| formula | system | method | remark | log K at 25 °C |
|---|---|---|---|---|
| ligand-exchange equilibrium [Si(C₃H₂O₄)(OH)₃]⁻ + C₃H₄O₄ ⇌ [Si(C₃H₂O₄)₂(OH)(H₂O)]⁻ + H₂O in water | ligand, in any protonation state: malonate | r2SCAN-D4/SMD//B3LYP-D4 with 12 explicit outer waters | not checked against measurements, and ωB97M-V/SMD's mean absolute error on binding constants is 1.8 log units | 1.2 |